Relaxed structures from a DFT study of C on Si's site at the Frank partial of vacancy type in Si (Fd-3m)

They can include metastable forms and reference structures, such as a clean host or a free molecule. Learned potentials proposed many of the starting structures, and made any amorphous part.

The defect in the dipole's cell (CSi615, charge +2), relaxed in r2SCAN:
616
Lattice="21.269 -20.057 -2.2998 19.0102 20.057 1.6686 0 0 15.3992" pbc="T T T"
Si 31.854 -7.032 -0.552
Si 34.033 -6.039 -0.588
Si 34.037 -3.645 -0.612
Si 29.608 -3.126 -0.628
Si 36.273 -2.788 -0.621
Si 22.999 -13.379 -0.361
Si 23.032 -11.024 -0.364
Si 29.714 -10.582 -0.447
Si 25.257 -10.145 -0.392
Si 25.296 -7.781 -0.389
Si 20.742 -7.293 -0.353
Si 27.478 -6.764 -0.424
Si 27.521 -4.376 -0.406
Si 18.595 -1.138 -0.358
Si 18.442 -17.278 -0.341
Si 20.715 -16.523 -0.349
Si 20.745 -14.172 -0.341
Si 16.19 -13.322 -0.306
Si 16.203 -10.961 -0.295
Si 18.485 -10.34 -0.329
Si 18.502 -8.022 -0.334
Si 14.017 -6.888 -0.294
Si 20.737 -4.986 -0.345
Si 14.032 -4.553 -0.33
Si 16.339 -4.175 -0.341
Si 22.939 -4.208 -0.35
Si 22.804 -1.927 -0.25
Si 11.76 -9.726 -0.198
Si 11.726 -7.336 -0.165
Si 7.357 -6.061 -0.086
Si 24.927 -1.109 -0.125
Si 24.902 1.159 -0.059
Si 7.388 -3.641 -0.044
Si 9.658 -2.892 -0.048
Si 2.819 -0.384 0.04
Si 7.311 0.443 0.125
Si 9.55 -0.348 0.241
Si 27.188 1.196 0.337
Si 30.692 0.399 1.047
Si 32.92 -0.427 1.22
Si 30.707 -3.854 1.331
Si 32.896 -2.862 1.312
Si 13.179 -1.37 1.276
Si 39.698 -0.382 1.301
Si 37.447 0.394 1.278
Si 30.645 2.921 1.348
Si 30.712 -6.292 1.376
Si 15.458 -1.139 1.442
Si 32.908 3.659 1.36
Si 32.927 6.073 1.403
Si 26.37 -13.248 1.536
Si 26.398 -10.869 1.526
Si 28.576 -9.866 1.483
Si 28.613 -7.473 1.482
Si 24.146 -7.087 1.54
Si 26.361 -3.708 1.538
Si 15.434 1.127 1.537
Si 28.555 7.34 1.479
Si 28.52 9.73 1.514
Si 21.864 -17.287 1.573
Si 24.122 -16.487 1.566
Si 17.324 -14.123 1.612
Si 24.144 -14.122 1.56
Si 19.602 -13.417 1.587
Si 19.632 -11.076 1.591
Si 21.887 -10.297 1.564
Si 15.108 -10.104 1.637
Si 21.917 -7.958 1.565
Si 15.104 -7.759 1.626
Si 17.395 -7.248 1.593
Si 17.414 -4.95 1.584
Si 24.169 -4.739 1.558
Si 19.633 -4.232 1.58
Si 12.964 -3.659 1.593
Si 19.604 -1.926 1.576
Si 21.744 -1.15 1.638
Si 17.544 1.951 1.614
Si 26.268 6.882 1.614
Si 24.084 10.965 1.616
Si 24.093 13.331 1.624
Si 12.833 -10.659 1.709
Si 21.677 1.15 1.686
Si 17.358 4.229 1.684
Si 23.954 4.177 1.676
Si 12.775 4.427 1.74
Si 26.264 4.544 1.658
Si 19.56 5.005 1.678
Si 19.546 7.312 1.68
Si 14.992 7.812 1.716
Si 21.788 8.031 1.66
Si 15.021 10.172 1.715
Si 21.8 10.352 1.651
Si 17.25 11.043 1.686
Si 17.278 13.396 1.681
Si 19.535 14.183 1.661
Si 19.56 16.535 1.667
Si 21.835 17.287 1.659
Si 8.412 -7.006 1.822
Si 10.658 -6.378 1.785
Si 10.659 -3.956 1.835
Si 26.245 -1.352 1.816
Si 23.818 1.903 1.797
Si 12.801 6.806 1.755
Si 10.562 10.616 1.77
Si 3.975 -3.557 1.909
Si 6.246 -2.806 1.898
Si 3.996 2.803 1.942
Si 10.692 3.152 1.933
Si 6.231 3.667 1.933
Si 6.241 6.063 1.909
Si 8.418 7.067 1.876
Si 6.199 -0.39 2.026
Si 3.958 0.407 1.977
C 27.578 0.122 2.05
Si 10.568 0.684 2.223
Si 29.36 -0.526 2.743
Si 12.609 -0.117 3.145
Si 34.07 0.409 3.142
Si 34.038 -3.644 3.236
Si 29.495 -3.049 3.205
Si 36.275 -2.788 3.226
Si 36.308 -0.395 3.191
Si 31.855 -7.036 3.293
Si 34.034 -6.038 3.26
Si 34.036 2.821 3.271
Si 36.306 3.57 3.259
Si 29.628 3.959 3.317
Si 31.866 7.009 3.343
Si 29.714 -10.581 3.403
Si 27.467 -6.783 3.411
Si 27.492 -4.405 3.426
Si 16.454 -1.904 3.388
Si 29.62 6.378 3.377
Si 18.442 -17.278 3.508
Si 20.715 -16.524 3.5
Si 20.744 -14.173 3.508
Si 22.998 -13.381 3.487
Si 16.185 -13.327 3.543
Si 23.029 -11.027 3.484
Si 18.482 -10.343 3.52
Si 25.253 -10.15 3.453
Si 18.499 -8.025 3.514
Si 25.286 -7.789 3.456
Si 20.739 -7.298 3.493
Si 20.732 -4.992 3.498
Si 14.033 -4.553 3.52
Si 16.34 -4.175 3.509
Si 22.934 -4.217 3.486
Si 18.598 -1.138 3.494
Si 18.546 1.163 3.546
Si 14.227 1.587 3.458
Si 27.339 3.554 3.522
Si 25.185 7.75 3.545
Si 25.175 10.1 3.533
Si 27.448 10.66 3.457
Si 16.2 -10.965 3.554
Si 14.017 -6.888 3.556
Si 22.766 -1.938 3.553
Si 27.128 1.205 3.615
Si 20.69 1.936 3.612
Si 13.975 3.874 3.641
Si 20.653 4.242 3.601
Si 16.165 4.824 3.619
Si 22.875 4.952 3.597
Si 16.159 7.151 3.634
Si 22.891 7.253 3.582
Si 18.387 7.996 3.61
Si 18.402 10.329 3.607
Si 13.881 10.893 3.646
Si 20.658 11.093 3.581
Si 13.905 13.27 3.634
Si 20.682 13.434 3.582
Si 16.133 14.138 3.61
Si 22.96 14.134 3.557
Si 16.151 16.501 3.602
Si 18.411 17.298 3.595
Si 11.76 -9.727 3.652
Si 11.726 -7.337 3.685
Si 24.874 -1.118 3.66
Si 24.834 1.149 3.727
Si 11.666 7.503 3.692
Si 11.701 9.894 3.687
Si 7.358 -6.062 3.764
Si 7.389 -3.641 3.806
Si 9.659 -2.892 3.802
Si 9.56 6.334 3.801
Si 2.819 -0.384 3.89
Si 0.569 0.392 3.866
Si 7.367 2.881 3.862
Si 9.548 3.9 3.851
Si 7.313 0.443 3.976
Si 9.552 -0.349 4.092
Si 30.611 0.373 4.825
Si 32.888 -0.412 5
Si 30.69 -3.825 5.13
Si 32.885 -2.845 5.142
Si 13.179 -1.371 5.127
Si 37.448 0.395 5.125
Si 30.703 -6.275 5.2
Si 39.699 -0.381 5.151
Si 30.609 2.899 5.205
Si 32.881 3.649 5.208
Si 28.574 -9.86 5.33
Si 28.611 -7.465 5.325
Si 15.458 -1.14 5.293
Si 32.92 6.067 5.252
Si 28.559 7.336 5.328
Si 21.864 -17.286 5.422
Si 24.122 -16.486 5.416
Si 24.143 -14.121 5.409
Si 19.595 -13.426 5.437
Si 26.369 -13.245 5.385
Si 19.623 -11.087 5.44
Si 26.397 -10.866 5.374
Si 21.876 -10.317 5.414
Si 21.895 -7.984 5.415
Si 17.399 -7.245 5.442
Si 24.119 -7.137 5.39
Si 17.42 -4.946 5.433
Si 24.116 -4.81 5.409
Si 19.641 -4.228 5.428
Si 26.299 -3.862 5.38
Si 12.965 -3.66 5.443
Si 19.624 -1.921 5.423
Si 15.434 1.126 5.389
Si 26.279 6.844 5.444
Si 28.52 9.727 5.364
Si 17.318 -14.129 5.46
Si 15.111 -10.1 5.486
Si 15.107 -7.756 5.475
Si 21.772 -1.152 5.483
Si 21.729 1.15 5.533
Si 17.544 1.949 5.467
Si 17.359 4.228 5.535
Si 23.962 4.183 5.519
Si 26.279 4.489 5.467
Si 19.562 5.003 5.529
Si 19.548 7.311 5.531
Si 21.791 8.029 5.51
Si 21.801 10.35 5.501
Si 17.251 11.042 5.537
Si 24.085 10.964 5.466
Si 24.094 13.33 5.474
Si 17.278 13.395 5.532
Si 19.535 14.182 5.512
Si 19.561 16.534 5.517
Si 21.836 17.286 5.51
Si 12.836 -10.654 5.559
Si 10.658 -6.378 5.635
Si 26.053 -1.578 5.598
Si 12.776 4.426 5.591
Si 12.802 6.805 5.606
Si 14.993 7.811 5.567
Si 15.022 10.171 5.566
Si 10.562 10.614 5.617
Si 8.412 -7.007 5.672
Si 10.659 -3.956 5.685
Si 6.246 -2.806 5.748
Si 23.88 1.911 5.652
Si 8.417 7.067 5.726
Si 3.976 -3.559 5.76
Si 27.672 0.123 5.765
Si 3.958 0.408 5.826
Si 3.996 2.803 5.791
Si 10.693 3.152 5.783
Si 6.231 3.667 5.783
Si 6.241 6.064 5.759
Si 6.198 -0.39 5.875
Si 10.57 0.684 6.074
Si 29.688 -0.666 6.762
Si 36.288 -0.392 7.025
Si 12.612 -0.117 6.997
Si 34.036 0.404 6.963
Si 31.847 -7.024 7.127
Si 34.029 -6.034 7.103
Si 34.03 -3.639 7.07
Si 29.578 -3.121 7.08
Si 36.269 -2.785 7.068
Si 34.025 2.816 7.114
Si 36.298 3.564 7.105
Si 29.712 -10.579 7.25
Si 16.462 -1.903 7.236
Si 29.627 3.971 7.175
Si 29.627 6.388 7.231
Si 31.872 7.015 7.194
Si 20.712 -16.525 7.349
Si 22.997 -13.382 7.337
Si 23.028 -11.029 7.335
Si 25.255 -10.153 7.305
Si 25.289 -7.792 7.308
Si 20.735 -7.3 7.345
Si 27.475 -6.781 7.266
Si 27.504 -4.401 7.283
Si 22.927 -4.217 7.345
Si 18.608 -1.139 7.341
Si 14.231 1.587 7.311
Si 27.449 10.658 7.307
Si 18.438 -17.279 7.355
Si 20.742 -14.174 7.357
Si 16.187 -13.326 7.394
Si 16.2 -10.964 7.404
Si 18.482 -10.345 7.37
Si 18.496 -8.026 7.365
Si 14.02 -6.887 7.405
Si 20.727 -4.993 7.353
Si 14.036 -4.552 7.37
Si 16.343 -4.173 7.358
Si 22.759 -1.936 7.424
Si 18.562 1.163 7.391
Si 27.327 3.662 7.427
Si 20.661 4.238 7.448
Si 22.884 4.949 7.447
Si 22.897 7.251 7.431
Si 25.193 7.733 7.382
Si 25.179 10.087 7.376
Si 20.66 11.091 7.432
Si 20.683 13.432 7.432
Si 22.961 14.13 7.408
Si 16.151 16.502 7.449
Si 18.41 17.298 7.443
Si 11.763 -9.724 7.502
Si 11.728 -7.334 7.535
Si 24.866 -1.119 7.525
Si 20.711 1.931 7.452
Si 13.977 3.873 7.492
Si 16.168 4.823 7.471
Si 16.161 7.15 7.484
Si 11.665 7.503 7.541
Si 18.389 7.994 7.461
Si 11.7 9.894 7.535
Si 18.404 10.327 7.458
Si 13.88 10.893 7.495
Si 13.904 13.27 7.481
Si 16.133 14.138 7.458
Si 7.358 -6.063 7.614
Si 24.867 1.149 7.597
Si 9.559 6.334 7.65
Si 7.388 -3.642 7.656
Si 9.659 -2.893 7.652
Si 2.82 -0.384 7.739
Si 0.569 0.392 7.715
Si 27.146 1.367 7.684
Si 7.366 2.881 7.711
Si 9.547 3.901 7.7
Si 7.312 0.443 7.826
Si 9.55 -0.349 7.941
Si 30.72 0.367 8.749
Si 32.955 -0.425 8.882
Si 30.728 -3.876 9.007
Si 32.908 -2.859 9.001
Si 13.188 -1.372 8.977
Si 39.692 -0.381 8.995
Si 37.438 0.394 8.966
Si 30.717 -6.306 9.064
Si 15.468 -1.14 9.144
Si 30.622 2.904 9.058
Si 32.89 3.652 9.059
Si 32.923 6.07 9.103
Si 26.369 -13.249 9.235
Si 26.397 -10.87 9.225
Si 28.574 -9.866 9.182
Si 28.613 -7.474 9.179
Si 24.122 -7.135 9.241
Si 26.307 -3.854 9.234
Si 15.445 1.126 9.239
Si 28.56 7.342 9.182
Si 28.522 9.732 9.216
Si 21.862 -17.288 9.272
Si 24.12 -16.488 9.265
Si 17.321 -14.127 9.311
Si 24.142 -14.123 9.26
Si 19.597 -13.425 9.287
Si 19.624 -11.086 9.291
Si 21.877 -10.316 9.265
Si 15.11 -10.102 9.337
Si 21.897 -7.983 9.266
Si 15.106 -7.757 9.326
Si 17.397 -7.247 9.294
Si 17.417 -4.948 9.285
Si 24.122 -4.806 9.261
Si 19.637 -4.229 9.282
Si 12.967 -3.66 9.293
Si 19.614 -1.922 9.281
Si 21.757 -1.151 9.347
Si 17.559 1.947 9.316
Si 26.272 6.884 9.317
Si 24.09 10.951 9.315
Si 24.096 13.321 9.323
Si 12.835 -10.655 9.41
Si 21.721 1.151 9.392
Si 17.366 4.225 9.385
Si 23.958 4.182 9.377
Si 12.775 4.428 9.44
Si 26.264 4.548 9.362
Si 19.57 4.999 9.379
Si 19.553 7.307 9.381
Si 14.992 7.812 9.415
Si 21.796 8.026 9.361
Si 15.021 10.172 9.414
Si 21.803 10.347 9.351
Si 17.251 11.043 9.386
Si 17.278 13.396 9.38
Si 19.535 14.183 9.36
Si 19.561 16.534 9.365
Si 21.835 17.287 9.358
Si 8.412 -7.005 9.523
Si 10.659 -6.377 9.486
Si 10.661 -3.955 9.535
Si 26.074 -1.565 9.455
Si 23.87 1.907 9.505
Si 12.801 6.806 9.454
Si 10.559 10.622 9.459
Si 3.975 -3.559 9.607
Si 6.245 -2.806 9.597
Si 3.996 2.803 9.641
Si 10.692 3.152 9.633
Si 6.23 3.667 9.632
Si 6.24 6.065 9.607
Si 8.417 7.069 9.574
Si 6.197 -0.39 9.726
Si 27.683 0.145 9.726
Si 3.956 0.408 9.677
Si 10.569 0.684 9.922
Si 29.714 -0.671 10.631
Si 12.611 -0.116 10.841
Si 34.076 0.406 10.833
Si 34.047 -3.647 10.927
Si 29.591 -3.131 10.929
Si 36.28 -2.787 10.922
Si 36.313 -0.395 10.886
Si 31.859 -7.041 10.988
Si 34.036 -6.041 10.957
Si 34.033 2.818 10.966
Si 36.303 3.566 10.956
Si 29.628 3.964 11.029
Si 31.871 7.013 11.045
Si 29.712 -10.579 11.104
Si 27.477 -6.782 11.117
Si 27.512 -4.402 11.134
Si 16.465 -1.903 11.092
Si 29.627 6.384 11.081
Si 18.441 -17.279 11.207
Si 20.715 -16.525 11.2
Si 20.743 -14.174 11.208
Si 22.998 -13.382 11.188
Si 16.188 -13.326 11.245
Si 23.029 -11.029 11.185
Si 18.482 -10.344 11.221
Si 25.256 -10.152 11.156
Si 18.498 -8.025 11.216
Si 25.29 -7.791 11.158
Si 20.737 -7.299 11.196
Si 20.731 -4.991 11.204
Si 14.035 -4.552 11.221
Si 16.343 -4.173 11.21
Si 22.931 -4.214 11.197
Si 18.612 -1.139 11.204
Si 18.567 1.163 11.248
Si 14.228 1.588 11.154
Si 25.178 10.089 11.24
Si 27.448 10.661 11.158
Si 16.2 -10.964 11.254
Si 14.019 -6.888 11.256
Si 22.767 -1.933 11.279
Si 20.718 1.931 11.317
Si 27.328 3.662 11.3
Si 13.976 3.874 11.339
Si 20.663 4.237 11.305
Si 16.168 4.824 11.316
Si 22.886 4.948 11.305
Si 16.16 7.152 11.332
Si 22.897 7.249 11.286
Si 25.193 7.735 11.262
Si 18.389 7.995 11.307
Si 18.403 10.328 11.305
Si 13.879 10.895 11.342
Si 20.659 11.092 11.28
Si 13.902 13.272 11.326
Si 20.682 13.433 11.28
Si 16.131 14.14 11.305
Si 22.96 14.131 11.254
Si 16.149 16.503 11.294
Si 18.408 17.298 11.29
Si 11.76 -9.727 11.353
Si 11.727 -7.336 11.386
Si 24.875 -1.114 11.382
Si 11.664 7.507 11.388
Si 11.697 9.899 11.38
Si 7.357 -6.061 11.463
Si 7.388 -3.64 11.505
Si 9.659 -2.892 11.502
Si 24.86 1.154 11.46
Si 9.546 3.902 11.55
Si 9.558 6.337 11.499
Si 2.813 -0.384 11.589
Si 0.559 0.391 11.565
Si 27.135 1.376 11.639
Si 7.365 2.882 11.561
Si 7.312 0.444 11.675
Si 9.55 -0.348 11.791
Si 30.733 0.37 12.599
Si 32.962 -0.426 12.735
Si 32.917 -2.86 12.849
Si 13.178 -1.37 12.824
Si 37.438 0.394 12.832
Si 30.721 -6.308 12.915
Si 30.742 -3.879 12.856
Si 39.692 -0.381 12.855
Si 30.628 2.901 12.909
Si 32.895 3.652 12.91
Si 28.574 -9.86 13.036
Si 28.612 -7.465 13.035
Si 15.456 -1.14 12.99
Si 32.924 6.069 12.953
Si 28.557 7.339 13.031
Si 21.864 -17.287 13.123
Si 24.121 -16.486 13.116
Si 24.144 -14.121 13.11
Si 19.598 -13.424 13.137
Si 26.369 -13.246 13.087
Si 19.625 -11.085 13.141
Si 26.398 -10.866 13.077
Si 21.878 -10.314 13.115
Si 21.9 -7.981 13.116
Si 17.398 -7.246 13.144
Si 24.125 -7.132 13.092
Si 17.42 -4.947 13.135
Si 24.128 -4.803 13.113
Si 19.641 -4.227 13.133
Si 26.315 -3.853 13.087
Si 12.964 -3.659 13.142
Si 19.634 -1.92 13.139
Si 15.433 1.126 13.084
Si 28.519 9.73 13.064
Si 17.321 -14.127 13.161
Si 15.109 -10.104 13.187
Si 15.106 -7.758 13.176
Si 21.785 -1.151 13.213
Si 17.542 1.951 13.158
Si 17.359 4.229 13.233
Si 23.968 4.18 13.235
Si 19.562 5.004 13.227
Si 26.279 6.849 13.191
Si 19.548 7.312 13.229
Si 21.79 8.03 13.21
Si 21.801 10.351 13.2
Si 17.249 11.044 13.234
Si 24.084 10.966 13.165
Si 24.094 13.331 13.172
Si 17.275 13.397 13.229
Si 19.533 14.183 13.209
Si 19.558 16.535 13.215
Si 21.833 17.287 13.207
Si 12.833 -10.66 13.26
Si 10.658 -6.377 13.335
Si 26.08 -1.567 13.318
Si 21.738 1.15 13.258
Si 12.775 4.43 13.288
Si 26.285 4.493 13.264
Si 12.8 6.81 13.302
Si 14.991 7.814 13.263
Si 15.019 10.174 13.263
Si 10.564 10.611 13.315
Si 8.412 -7.005 13.372
Si 10.659 -3.955 13.385
Si 6.245 -2.805 13.447
Si 23.892 1.907 13.381
Si 8.417 7.069 13.426
Si 3.974 -3.557 13.458
Si 3.955 0.408 13.525
Si 3.995 2.803 13.491
Si 10.693 3.153 13.481
Si 6.23 3.667 13.482
Si 6.24 6.065 13.459
Si 6.196 -0.389 13.574
Si 27.677 0.136 13.685
Si 10.568 0.685 13.772
Si 29.744 -0.667 14.474
Si 36.293 -0.395 14.749
Si 12.61 -0.116 14.693
Si 34.044 0.401 14.706
Si 34.036 2.817 14.818
Si 36.305 3.565 14.807
Si 16.452 -1.905 14.935
Si 29.623 3.956 14.877
Si 29.615 6.378 14.928
Si 31.864 7.006 14.894
Si 14.227 1.589 15.006
Si 27.447 10.661 15.007
Si 18.541 1.163 15.088
Si 20.683 1.937 15.149
Si 20.654 4.243 15.15
Si 22.891 7.253 15.133
Si 25.183 7.755 15.097
Si 25.174 10.103 15.082
Si 20.657 11.094 15.13
Si 20.681 13.435 15.13
Si 22.959 14.134 15.106
Si 18.409 17.298 15.145
Si 27.352 3.529 15.216
Si 13.974 3.875 15.189
Si 16.165 4.825 15.167
Si 22.877 4.952 15.151
Si 16.158 7.152 15.182
Si 11.665 7.504 15.241
Si 18.386 7.997 15.158
Si 11.699 9.896 15.237
Si 18.401 10.33 15.155
Si 13.88 10.893 15.195
Si 13.904 13.27 15.183
Si 16.132 14.138 15.159
Si 16.149 16.502 15.151
Si 9.559 6.335 15.349
Si 0.568 0.392 15.416
Si 7.366 2.881 15.41
Si 9.547 3.901 15.399
